Within EAM (force field), Mo6PtAl (Pm-3, no. 200) (-2% uniaxial strain along [001]) is found to have an average volume per atom of 16.1 A^3/atom.

Within r2SCAN meta-GGA, Hf2GeSi3 (C2) is found to have a formation energy per atom of -0.46 eV atom⁻¹.